Computed values

formula  symmetry  case  functional  E(ε) − E(0) [meV/atom]  σ (uniaxial, tension positive) [GPa]
NaAgH2O2  P2_12_12  +2% uniaxial strain along [100]  GGA-PBEsol  0.411  0.782